Calculated properties

When neutral Ga on the In site (GaIn) (site 5 of 5) in Ga₃In₅Se₆Te₂ in P3m1 (48-atom cell, from the pure elements) is calculated with r2SCAN+D3(BJ), the formation energy is 0.06 eV. We ran HSE on a neutral O-site vacancy (VO) (site 1 of 8) in CaLa₃O₁₂Ti₄ in Pm (40-atom cell) and found that its density of states within about 0.4 eV of the Fermi level is 0.306 states/eV per atom. We ran GGA-PBEsol on Sc₂TiZn₃ (101) in P4/mmm (12.3 Å film) and found that its surface energy is 1.83 J/m2. When In on the Mg site (InMg) in Mg₂MoPd₉ in P4/mmm (1 in 8) is calculated with r²SCAN, the density of states within about 0.4 eV of the Fermi level is 0.695 states/eV per atom. When substitutional Ga (GaC) in diamond (C) (1 in 54) is calculated with HSE03 (remark: doubtful), the net spin moment of the cell is 0.250 μB and the largest spin moment on one atom is 0.049 μB. We ran HSE06+D3(BJ) on AgF₁₂Ta₂ in P1̄ and found that its density of states within about 0.4 eV of the Fermi level is 0.188 states/eV per atom. We ran rev-vdW-DF2 on neutral S on the Sn site (SSn) in S₂SnTe₂Zr in P3̄m1 (24-atom cell, from the pure elements) and found that its formation energy is 0.56 eV. When Fe₂ScV (110) in P4/mmm (6.2 Å film) is calculated with r²SCAN (remark: doubtful), the surface energy is 1.61 J/m2. When CdCs₂GeTe₄ (100) in I4̄2m (18.0 Å film) is calculated with r2SCAN+D3(BJ), the surface energy is 0.28 J/m2. When RhZn₄Zr₅ (110) in P4/mmm (9.4 Å film) is calculated with HISS, the work function is 4.17 eV. We ran GGA-PBEsol on a neutral Sn-site vacancy (VSn) (13-fold site) in AgSn₅ in Fmmm (24-atom cell, Ag-rich) and found that its formation energy is 0.65 eV. When InPd₄Sc₂Y in R3̄m is calculated with GGA-PBEsol, the formation energy is -0.83 eV/atom.